Simulation summary

gas-phase reaction YCl3 + N2H4 → Y(NH2NH)Cl2 + HCl by PW6B95-D3(BJ)//ωB97X-D3(BJ) (remark: the same calculation in ωB97M-V missed its lab check on transition metals' reaction enthalpies) => reaction enthalpy at 298 K 46.8 kJ/mol
gas-phase reaction IrCl3 + H2 → IrHCl2 + HCl by CCSD(T)//PBE0-D3(BJ) (remark: not checked against measurements; the program warned about an electronic state) => reaction enthalpy at 298 K -34.6 kJ/mol
the gas-phase oxidative addition IrCl3 + N2H4 → Ir(NH2)2Cl3 by ωB97M-V//ωB97X-D3(BJ) (remark: this method missed its lab check on transition metals' reaction enthalpies; strong spin-orbit coupling is left out) => reaction enthalpy at 298 K -271.7 kJ/mol, Gibbs energy of reaction at 100 °C and 1 bar -196.9 kJ/mol, Gibbs energy of reaction at 200 °C and 1 bar -177.6 kJ/mol, Gibbs energy of reaction at 300 °C and 1 bar -158.7 kJ/mol, Gibbs energy of reaction at 400 °C and 1 bar -140.2 kJ/mol
gas-phase ligand-exchange reaction SnHCl + SiH4 → SnH2 + SiH3Cl by PW6B95-D3(BJ)//ωB97X-D3(BJ) (remark: not checked against measurements) => reaction enthalpy at 298 K 53.4 kJ/mol
the gas-phase ligand exchange Sc(C2H5)Br2 + Zn(C2H5)2 → Sc(C2H5)2Br + Zn(C2H5)Br by CCSD(T)//ωB97X-D3(BJ) (remark: not checked against measurements) => reaction enthalpy at 298 K 52.6 kJ/mol
the gas-phase protolysis SiCl(CH3)3 + HI → SiClI(CH3)2 + CH4 by r²SCAN-D4//ωB97X-D3(BJ) => reaction enthalpy at 298 K -83.2 kJ/mol
gas-phase reaction PtCl2(CO)2 + CH3CH2OH → Pt(CH3CH2O)Cl(CO)2 + HCl by PBE0-D3(BJ)//ωB97X-D3(BJ) (remark: the same calculation in ωB97M-V missed its lab check on transition metals' reaction enthalpies) => reaction enthalpy at 298 K 75.3 kJ/mol
bimolecular oxidative-addition reaction between Co(CH2CHCH2)(CO)2(g) and CH3OH(g) producing CoH(CH2CHCH2)(CH3O)(CO)2(g) by r²SCAN-D4//ωB97X-D3(BJ) (remark: the same calculation in ωB97M-V missed its lab check on transition metals' reaction enthalpies; a species has a lower, rearranged form; the path may end in a higher isomer of the product) => reaction enthalpy at 298 K 46.3 kJ/mol
gas-phase ligand-exchange reaction Hf(CH3O)4 + SiH2Cl2 → Hf(CH3O)3Cl + SiH2ClOCH3 by CCSD(T)//ωB97X-D3(BJ) (remark: not checked against measurements) => reaction enthalpy at 298 K -52.5 kJ/mol
gas-phase ligand-exchange reaction AlH(CH3)2 + TiCl4 → AlH(CH3)Cl + Ti(CH3)Cl3 by CCSD(T)//ωB97X-D3(BJ) (remark: not checked against measurements) => reaction enthalpy at 298 K -13.9 kJ/mol
gas-phase reaction IrHF5 + H2 → IrH2F4 + HF by r²SCAN-D4//ωB97X-D3(BJ) (remark: the same calculation in ωB97M-V missed its lab check on transition metals' reaction enthalpies; a species has a lower, rearranged form; strong spin-orbit coupling is left out) => reaction enthalpy at 298 K -81.4 kJ/mol
gas-phase protolysis WHCp2(OH) + H2O → WCp2(OH)2 + H2 by PBE0-D3(BJ)//ωB97X-D3(BJ) (remark: the same calculation in ωB97M-V missed its lab check on transition metals' reaction enthalpies) => reaction enthalpy at 298 K 11.5 kJ/mol
gas-phase ligand-exchange reaction NiHCl + BH3 → NiH2 + BH2Cl by PW6B95-D3(BJ)//ωB97X-D3(BJ) (remark: not checked against measurements; a ground state's spin is unsure) => reaction enthalpy at 298 K 49.1 kJ/mol
gas-phase metathesis (C5H5)2WH2 + SiCl4 → (C5H5)2WHCl + SiHCl3 by r²SCAN-D4//ωB97X-D3(BJ) (remark: not checked against measurements) => reaction enthalpy at 298 K 22.1 kJ/mol
gas-phase reaction SiH2IOCH3 + CH3OH → SiH2(OCH3)2 + HI by CCSD(T)//ωB97X-D3(BJ) => reaction enthalpy at 298 K -27.8 kJ/mol
gas-phase protonolysis SiCl(CH3)2(N(CH3)2) + HCl → SiCl2(CH3)(N(CH3)2) + CH4 by ωB97M-V//ωB97X-D3(BJ) => reaction enthalpy at 298 K -97.2 kJ/mol, Gibbs energy of reaction at 100 °C and 1 bar -97.2 kJ/mol, Gibbs energy of reaction at 200 °C and 1 bar -97.0 kJ/mol, Gibbs energy of reaction at 300 °C and 1 bar -96.5 kJ/mol, Gibbs energy of reaction at 400 °C and 1 bar -95.9 kJ/mol